## Sc- and V-codoped o-HfO2 (Pca2₁), Sc at 6.25% and V at 6.25% of the cation sublattice, zero stress, single Hf28Sc2V2O64 SQS, single domain, axis 1 ∥ long axis, axis 3 ∥ P (fluorite reference)
DFT (LDA) results
remark: not checked against measurements
elastic constant C44: 88 GPa
elastic constant C55: 88 GPa
elastic constant C66: 132 GPa

## silicon vacancy with 2 added hydrogen atoms near the interface of Si2N2O on silicon(001), 3.5 Å on the silicon side of interface no. 1
TASK results
remark: one site in one model; includes a wider rearrangement of the stack; a broken-symmetry spin state; the same calculation in HSE06 missed its lab check
transition level above valence band of Si (0/-1): 0.53 eV

## gas-phase protolysis MoO2(acac)2 + N2H4 → MoO2(NH2NH)(acac) + Hacac, Hacac: acetylacetone (enol), acac: acetylacetonate
transition-state theory with Eckart tunneling on r2SCAN-D4//ωB97X-D3(BJ) results
remark: the same calculation in ωB97M-V missed its lab check on rates
log10 of the rate constant in cm³ molecule⁻¹ s⁻¹ (100 °C, high-pressure limit): -16.4
log10 of the rate constant in cm³ molecule⁻¹ s⁻¹ (200 °C, high-pressure limit): -16.0
log10 of the rate constant in cm³ molecule⁻¹ s⁻¹ (300 °C, high-pressure limit): -15.8
log10 of the rate constant in cm³ molecule⁻¹ s⁻¹ (400 °C, high-pressure limit): -15.6

## gaseous BeBr2, name: beryllium dibromide
binary-encounter-Bethe (BEB) theory on Hartree-Fock orbitals with an ωB97M-V threshold results
remark: this method missed its lab check
peak total electron-impact ionization cross section: 9.56 Å²

## amorphous InGaO_x (In/Ga = 1/2), O atom (bonded to 1 In and 2 Ga; 3.72 Å from the defect) at interstitial H (charge +1; as a hydroxyl; nearest metals Ga at 2.3 Å, In at 2.6 Å, In at 2.6 Å, Ga at 2.7 Å and Ga at 2.7 Å)
DFT-r2SCAN results
remark: not checked against measurements; a learned potential made the glass; without the cell's charged background, about 0.2 eV higher per unit of positive charge; with the core hole its sign may differ
initial-state O 1s binding-energy shift (relative to its element's mean in the defect-free film): 0.20 eV
initial-state O 1s binding-energy shift (relative to the same atom without the defect): 0.31 eV

## bulk GaAs (F-43m) in which 3.12% of the gallium sites are occupied by zirconium (impurity density 6.9×10²⁰ cm⁻³), non-SOC calculation, ordered array of neutral impurities, host at its undoped r2SCAN lattice constants
TASK on r2SCAN geometries results
remark: not checked against measurements
mean energy of the majority-spin Zr d level in the conduction band (above the valence band edge): 2.61 eV
bottom of the majority-spin Zr d level in the conduction band (above the valence band edge): 2.30 eV
top of the majority-spin Zr d level in the conduction band (above the valence band edge): 2.78 eV
filling of the majority-spin Zr d level in the conduction band: 0.0 %
share on Zr of the majority-spin Zr d level in the conduction band: 32 %

## bixbyite indium oxide [Ia-3, #206], nearest-neighbor O_i–Zr_In pair, charge 0, spin 1/2, on the In site with 6 O at a mean 2.19 Å, about C1 symmetry, nucleus: In with 6 O at 2.12 to 2.27 Å, 2.59 Å from the atom with the most spin
DD-PBE0 on HSE06 geometries results
remark: this charge is never the stable one
net spin on the atom (in its Voronoi cell): 0.002 electrons

## adsorbed NH2NH on Ru(10-15) bearing 0.6 preadsorbed 4-isopropyltoluene (p-cymene) molecules per nm², 1.69 nm² cell, cymene: p-cymene
rev-vdW-DF2 results
remark: this method missed its lab check on clean surfaces; the search may have missed a lower arrangement of the layer; the clean surface was searched harder than the layer; the clean surface's cell may differ in width
change in adsorption energy from the clean surface (positive if weaker): 0.34 eV

## transition state of the gas-phase abstraction Ir(EtCp)(CO)2 + Cl → Ir(cyclo[C(CH2CH2)CHCHCHCH])(CO)2 + HCl, doublet pathway
ωB97X-D3(BJ) results
C-H distance (breaking bond): 1.41 Å
C-H Mayer bond order (breaking bond): 0.41
Cl-H distance (forming bond): 1.46 Å
Cl-H Mayer bond order (forming bond): 0.63

## amorphous oxide with a metal composition of In:Ga:Zn = 2:1:3, Zn atom (bonded to 4 O; 3.57 Å from the defect) at an O vacancy (charge +2; the missing O was bonded to 2 In and 2 Zn; nearest metals Zn at 2.1 Å, In at 2.3 Å, In at 2.3 Å, Zn at 2.4 Å and Zn at 3.5 Å)
DFT-r2SCAN results
remark: not checked against measurements; a learned potential made the glass; without the cell's charged background, about 0.2 eV higher per unit of positive charge; with the core hole its sign may differ
initial-state Zn 1s binding-energy shift (relative to its element's mean in the defect-free film): 0.19 eV
initial-state Zn 1s binding-energy shift (relative to the same atom without the defect): 0.02 eV

## zinc-blende SiGe [F-43m], P on Ge's site next to interstitial O, an ordered alloy, charge 0, spin 1/2, about Cs symmetry, nucleus: Si with 4 Ge at 2.40 to 2.41 Å, 5.98 Å from the atom with the most spin, mean of 2 alike
r2SCAN on HSE06 geometries results
remark: this charge is never the stable one; probably depends on the cell's size; sensitive to the k-mesh; the isotropic part lacks core polarization
isotropic ²⁹Si hyperfine coupling a: -29.0 MHz
axial ²⁹Si hyperfine coupling b (A∥ = a + 2b): -1.29 MHz

## uncovered (110) surface of GeO2 with the rutile structure, ordered monolayer of the alcohol C10H5F17O (R-OH → RO* + H*, R = 1H,1H,2H,2H-perfluorodecyl, H* on a surface anion), molecules packed at 2.24 per nm², 2 to a cell
r2SCAN+rVV10 on rev-vdW-DF2 geometries results
remark: not checked against measurements; sensitive to the slab's thickness
reaction energy per molecule (from the uncoated surface and the gas, negative if favourable): -2.45 eV

## elementary step Si2H6* → SiH3SiH2* + H* on the Co/Si-terminated CoSi(100) surface precovered by 3.2 Me-amd nm⁻², 1.56 nm² cell, Me-amd: N,N'-dimethylacetamidinate
RPBE//rev-vdW-DF2 results
remark: it may split as it lands; the layer has a lower arrangement that the search missed; the reactant is unbound in this method, so this means little
activation barrier from the adsorbed reactant: 0.14 eV

## Ni(dmap)2 adsorbed on Ni/Si-terminated NiSi(111) precovered with 2.6 H per nm², 1.54 nm² cell, dmap: 1-dimethylamino-2-propoxide
rev-vdW-DF2 results
remark: this method missed its lab check on clean surfaces; an adsorbed state may be short-lived
change in adsorption energy from the clean surface (positive if weaker): 0.73 eV

## ordered Hf0.5Zr0.5O2 [Pc, #7], nearest-neighbor H_i–Ta_Hf pair, polar orthorhombic phase, Hf and Zr in alternate (001) planes, charge -1, spin 1/2, about C1 symmetry, nucleus: Ta with 1 H at 1.82 Å and 7 O at 2.01 to 2.75 Å, part of the defect and with the most spin
DD-PBE0 on HSE06 geometries results
net spin on the atom (in its Voronoi cell): 0.653 electrons

## aqueous cleavage of the Si-Si bond of SiH(OSiH3)2-SiH3 (a cluster model of silicon's native oxide) by HF with H3O⁺, extra explicit H2O: 3, etchant: 1 mol/L, preassociated, mechanism: associative
ωB97M-V/SMD//B3LYP-D4 results
remark: this method missed its lab check; the change with temperature is unreliable
Gibbs energy barrier at 80 °C (largest rise from the reactants or any minimum reached first): 126.7 kJ/mol
log10 of the Eyring rate per bond in s⁻¹ (80 °C, 1 mol/L of preassociated etchant): -5.9

## HfSi2 (hafnium disilicide) [Cmcm, #63], freestanding 0.47-nm-thick (110)-oriented thin film, 8 atomic layers, symmetric Si termination, as-cut d_12 = 0.38 Å to the subsurface Si layer, T = 300 K, I ∥ [001]
DFT-r2SCAN results
remark: not checked against measurements
ballistic conductance per width: 4.13 G₀/nm
ballistic conductance per cross-sectional area: 0.676 ×10¹⁵ S/m²
ratio to the bulk's ballistic conductance per area: 1.62
ratio to the bulk's conductivity (at the same constant relaxation time): 1.33

## NH2NH adsorbed on Rh(111) already carrying 3.0 PF3 adsorbates per square nanometre, in-plane cell area 1.01 nm²
RPBE//rev-vdW-DF2 results
remark: the same calculation in rev-vdW-DF2 missed its lab check on clean surfaces
formation energy (against NH3(g) and H2(g)): 1.48 eV
change in adsorption energy from the clean surface (positive if weaker): -0.02 eV

## initially bare GaAs(110), after adsorbing 1.5 F per nm², removal of one surface atom as GaF(g), 1.35 nm² cell
r2SCAN+rVV10 results
remark: not checked against measurements; a rebuilt layer, which a real surface needn't reach; an upper bound
removal energy (at the easiest site found, with any ligands taken from the surface): 2.74 eV

## RuSi (ruthenium monosilicide) [Pm-3m, #221], stretched along [100] with all other stress components relaxed to a constant 4 GPa hydrostatic pressure, stress and strain in excess of their hydrostatic values
DFT-r2SCAN results
remark: not checked against measurements; approximate; only a few wavevectors were tested
true stress at the first instability (by a soft phonon): 29.5 GPa
engineering tensile strain at the first instability: 8.7 %

## indium-doped wurtzite GaN (8.33% of cation sites), (0001) layer under equibiaxial strain of -1%, one Ga44In4N48 special quasi-random cell, domain-wall-free polarity inversion through the h-BN-like layered structure
DFT (LDA) results
remark: the same calculation in r2SCAN+rVV10 missed its lab check; real films switch at far lower fields
intrinsic coercive field from the path's steepest slope (forward): 49.8 MV/cm
intrinsic coercive field from the path's steepest slope (backward): 49.8 MV/cm

## amorphous Ga2O3, O atom (bonded to 3 Ga; 2.70 Å from the defect) at interstitial H (charge -1; as a hydroxyl; nearest metals Ga at 2.4 Å, Ga at 2.5 Å, Ga at 2.7 Å, Ga at 3.3 Å and Ga at 3.3 Å)
DFT-r2SCAN results
remark: such values missed their lab check; a learned potential made the glass; metals trap two of the electrons; includes a lasting rearrangement of the glass
quadrupole coupling C_Q of ¹⁷O: 6.12 MHz
field-gradient asymmetry η: 0.53

## Ni (nickel), nearest-neighbor V_Ni–Sn_Ni pair, ground-state configuration along the migration path
DFT-PBEsol results
local moment on the solute: 0.0 μB
change in the total moment from the defect: -3.3 μB

## dissociation of adsorbed SiH3CH3 into adsorbed CH3 and SiH3 on the Si-terminated (111) surface of C54 TiSi2 carrying 5.9 I atoms per nm², in-plane cell area 1.36 nm²
r2SCAN+rVV10//rev-vdW-DF2 results
remark: the same calculation in rev-vdW-DF2 missed its lab check on clean surfaces' barriers; the surface itself rearranges; the layer has a lower arrangement that the search missed; DFT didn't follow the whole path
reverse activation barrier from the separately adsorbed products: 1.48 eV